DFT results

Q: What does DD-PBE0 on HSE06 geometries give for Al on La's site next to Ge on La's site in hexagonal La2O3 (space group P-3m1) (charge 0, spin 1/2, about C1 symmetry, nucleus: La with 7 O at 2.38 to 2.80 Å, 5.42 Å from the atom with the most spin) (remark: this charge is never the stable one; the isotropic part lacks core polarization)?
A: The isotropic ¹³⁹La hyperfine coupling a is 17.6 MHz and the axial ¹³⁹La hyperfine coupling b (A∥ = a + 2b) is 2.46 MHz.